crystal	symmetry	system	method	adsorption energy of F by r2SCAN [eV]
Zr2GaC MAX phase	-	(10-10) face	DFT-r2SCAN	-2.78
Pd2Cu intermetallic	P-3m1	(0001) face, slab: large	DFT-r2SCAN	0.63
Zr2Ir intermetallic	I4/mcm	slab: large	DFT-r2SCAN	-2.94
Ti2CuHg intermetallic	P4/nmm	(001) face, slab: large	DFT-r2SCAN	0.04